{"compound": "wurtzite CdS", "system": "+1.2% biaxial strain in the (11-20) plane", "method": "DFT (LDA)", "calculated smallest direct gap [eV]": 0.919, "measured": "unstrained CdS (wurtzite, P63mc): band gap = 2.42 eV (at Γ)"}